SiCl2_ad → SiCl_ad + Cl_ad on the (010) facet of ScSi terminated by both Sc and Si (axis lengths c < a < b) by harmonic transition-state theory on rev-vdW-DF2 (remark: this method missed its lab check on barriers; the barrier may be far too high, as the path may not begin at the reactant's lowest pose; only an estimate, as no saddle converged) => log10 of the forward rate coefficient in s⁻¹ at 200 °C 5.7, log10 of the forward rate coefficient in s⁻¹ at 300 °C 6.9, log10 of the forward rate coefficient in s⁻¹ at 400 °C 7.8, log10 of the reactive sticking coefficient at 300 °C 0.0
CH3C(O)CHCHCHCH* + O* → CH2C(O)CHCHCHCH* + OH* step on the (211) surface of Ir by harmonic transition-state theory on optB88-vdW//rev-vdW-DF2 (remark: the same calculation in rev-vdW-DF2 missed its lab check on barriers; the barrier may be too low, as DFT didn't follow the whole path) => log10 of the forward rate coefficient in s⁻¹ per surface site at 200 °C, for unit coverages of the reactants 1.0, log10 of the forward rate coefficient in s⁻¹ per surface site at 300 °C, for unit coverages of the reactants 3.0, log10 of the forward rate coefficient in s⁻¹ per surface site at 400 °C, for unit coverages of the reactants 4.4, log10 of the site-normalized backward rate constant in s⁻¹ at unit coverages, 300 °C 0.3
SiF2(a) → SiF(a) + F(a) on the Si-terminated (111) face of TiSi2, Strukturbericht C54 by harmonic transition-state theory on optB88-vdW//rev-vdW-DF2 (remark: the same calculation in rev-vdW-DF2 missed its lab check on barriers; the surface itself rearranges) => log10 of the forward rate coefficient in s⁻¹ at 200 °C 2.5, log10 of the forward rate coefficient in s⁻¹ at 300 °C 4.2, log10 of the forward rate coefficient in s⁻¹ at 400 °C 5.3, log10 of the site-normalized backward rate constant in s⁻¹ at unit coverages, 300 °C 8.8, log10 of the reactive sticking coefficient at 300 °C 0.0
elementary step Ru(CO)4* → Ru(CO)3* + CO* on Ru(0001) at an H precoverage of 3.9 nm⁻², in-plane cell area 1.02 nm² by harmonic transition-state theory on RPBE//rev-vdW-DF2 (remark: a ligand is bound by another atom than usual; an adsorbed state may be short-lived; the search may have missed a lower arrangement of the layer; an earlier saddle may be higher; may be too fast, as any rise to the separated fragments isn't counted) => log10 of the forward rate coefficient in s⁻¹ at 200 °C 13.0, log10 of the forward rate coefficient in s⁻¹ at 300 °C 13.1, log10 of the forward rate coefficient in s⁻¹ at 400 °C 13.1
reaction CH3CCH* → CH2CCH* + H* on Ru/Si-terminated CsCl-type RuSi(110) by harmonic transition-state theory on rev-vdW-DF2 (remark: this method missed its lab check on barriers) => log10 of the forward rate coefficient in s⁻¹ at 200 °C 6.1, log10 of the forward rate coefficient in s⁻¹ at 300 °C 7.2, log10 of the forward rate coefficient in s⁻¹ at 400 °C 7.9, log10 of the site-normalized backward rate constant in s⁻¹ at unit coverages, 300 °C 10.2, log10 of the reactive sticking coefficient at 300 °C 0.0
SiH2CH3* → CH3* + SiH2* on Si-terminated TaSi2(10-12) by harmonic transition-state theory on rev-vdW-DF2 (remark: this method missed its lab check on barriers) => log10 of the forward rate coefficient in s⁻¹ at 200 °C 1.7, log10 of the forward rate coefficient in s⁻¹ at 300 °C 3.7, log10 of the forward rate coefficient in s⁻¹ at 400 °C 5.1, log10 of the site-normalized backward rate constant in s⁻¹ at unit coverages, 300 °C 3.8
*HCOOH → *HCOO + *H on Mo(110) predosed with bromine to 5.3 atoms nm⁻², in-plane cell area 1.12 nm² by harmonic transition-state theory on RPBE//rev-vdW-DF2 (remark: the layer rearranges into a higher form than its reference, and a lower one may exist; the reactant is unbound in this method, so this means little) => log10 of the forward rate coefficient in s⁻¹ at 200 °C 13.0, log10 of the forward rate coefficient in s⁻¹ at 300 °C 13.1, log10 of the forward rate coefficient in s⁻¹ at 400 °C 13.1
surface reaction AlHF2_ads → AlF2_ads + H_ads on IrAl(110), Al/Ir termination by harmonic transition-state theory on r2SCAN+rVV10//rev-vdW-DF2 (remark: the same calculation in rev-vdW-DF2 missed its lab check on barriers; a bond is so stretched that an adsorbate may be little more than its pieces) => log10 of the forward rate coefficient in s⁻¹ at 200 °C 11.3, log10 of the forward rate coefficient in s⁻¹ at 300 °C 11.7, log10 of the forward rate coefficient in s⁻¹ at 400 °C 11.9
Mo(NH2)F2* dissociation to Mo(NH)F2* and H* on the Mo/N termination of β-Mo2N(001) by harmonic transition-state theory on RPBE//rev-vdW-DF2 => log10 of the forward rate coefficient in s⁻¹ at 200 °C 2.7, log10 of the forward rate coefficient in s⁻¹ at 300 °C 4.6, log10 of the forward rate coefficient in s⁻¹ at 400 °C 5.9, log10 of the site-normalized backward rate constant in s⁻¹ at unit coverages, 300 °C 1.9
the reaction ScCp2Cl* + Al(C2H5)2* → ScCp2* + Al(C2H5)2Cl* on Al/Sc-terminated Al3Sc(111) by harmonic transition-state theory on rev-vdW-DF2 (remark: this method missed its lab check on barriers; the path may rise further; only an estimate, as no saddle converged) => log10 of the forward rate coefficient in s⁻¹ per surface site at 200 °C, for unit coverages of the reactants 5.8, log10 of the forward rate coefficient in s⁻¹ per surface site at 300 °C, for unit coverages of the reactants 6.7, log10 of the forward rate coefficient in s⁻¹ per surface site at 400 °C, for unit coverages of the reactants 7.4, log10 of the site-normalized backward rate constant in s⁻¹ at unit coverages, 300 °C 7.1
bond scission of adsorbed SiCl2 that gives SiCl* and Cl* on rhodium (111) by harmonic transition-state theory on r2SCAN+rVV10//rev-vdW-DF2 (remark: the same calculation in rev-vdW-DF2 missed its lab check on barriers; the slab's lower magnetic state isn't used) => log10 of the forward rate coefficient in s⁻¹ at 200 °C 11.3, log10 of the forward rate coefficient in s⁻¹ at 300 °C 11.6, log10 of the forward rate coefficient in s⁻¹ at 400 °C 11.8, log10 of the site-normalized backward rate constant in s⁻¹ at unit coverages, 300 °C 5.8, log10 of the reactive sticking coefficient at 300 °C 0.0
bond scission of adsorbed CF2O that gives CF2* and O* on cobalt (0001) by harmonic transition-state theory on RPBE//rev-vdW-DF2 (remark: the reactant is unbound in this method, so this means little) => log10 of the forward rate coefficient in s⁻¹ at 200 °C 6.2, log10 of the forward rate coefficient in s⁻¹ at 300 °C 7.4, log10 of the forward rate coefficient in s⁻¹ at 400 °C 8.3
cyclo[CH(SiI2)CHCHCHCH]* -> cyclo[CH(SiI)CHCHCHCH]* + I* on Si-terminated NbSi2(10-12) by harmonic transition-state theory on r2SCAN+rVV10//rev-vdW-DF2 (remark: the same calculation in rev-vdW-DF2 missed its lab check on barriers; a bond is so stretched that an adsorbate may be little more than its pieces) => log10 of the forward rate coefficient in s⁻¹ at 200 °C 10.2, log10 of the forward rate coefficient in s⁻¹ at 300 °C 10.5, log10 of the forward rate coefficient in s⁻¹ at 400 °C 10.8
Ta(NH2)Br3* + H* → Ta(NH2)Br2* + HBr* on the N-terminated ε-TaN(10-11) surface by harmonic transition-state theory on rev-vdW-DF2 (remark: this method missed its lab check on barriers; the surface itself rearranges; only an estimate, as no saddle converged) => log10 of the forward rate coefficient in s⁻¹ per surface site at 200 °C, for unit coverages of the reactants -49.4, log10 of the forward rate coefficient in s⁻¹ per surface site at 300 °C, for unit coverages of the reactants -38.4, log10 of the forward rate coefficient in s⁻¹ per surface site at 400 °C, for unit coverages of the reactants -30.6, log10 of the site-normalized backward rate constant in s⁻¹ at unit coverages, 300 °C -21.0
reaction Co(CH3NC(CH3)NCH2)* → Co* + CH3NC(CH3)NCH2* on Co/Si-terminated CoSi(100) precovered with 6.8 SiCl per nm², in-plane cell area 1.17 nm² by harmonic transition-state theory on rev-vdW-DF2 (remark: this method missed its lab check on clean surfaces' barriers; the layer has a lower arrangement that the search missed; the saddle has no imaginary mode on a rigid slab; the layer rearranges into a lower form than its reference) => log10 of the forward rate coefficient in s⁻¹ at 200 °C 10.5, log10 of the forward rate coefficient in s⁻¹ at 300 °C 10.8, log10 of the forward rate coefficient in s⁻¹ at 400 °C 11.1
surface reaction AlH2_ads → AlH_ads + H_ads on NiAl(110), Al/Ni termination by harmonic transition-state theory on RPBE//rev-vdW-DF2 => log10 of the forward rate coefficient in s⁻¹ at 200 °C 12.2, log10 of the forward rate coefficient in s⁻¹ at 300 °C 12.4, log10 of the forward rate coefficient in s⁻¹ at 400 °C 12.5, log10 of the site-normalized backward rate constant in s⁻¹ at unit coverages, 300 °C 11.5